Simulation summary

r²SCAN+rVV10 predicts that the reaction O-GeCl3* + NH3 → O-GeCl2(NH2)* + HCl (co-reactant's ligand exchange; following O-H* + GeCl4 → O-GeCl3* + HCl; the grafted Ge is bonded to one O of the surface) on hydroxylated α-cristobalite SiO2(101) (single silanols, 4.9 OH/nm²) (calculated in a cell of 1.63 square nanometers) (remark: charges from the smooth valence density) has an AIM charge of the reacting O atom in the transition structure of -1.44 e, an AIM charge of the reacting Ge atom in the transition structure of 2.15 e, an AIM charge of the reacting Cl atom in the transition structure of -0.67 e and an AIM charge of the reacting N atom in the transition structure of -1.38 e.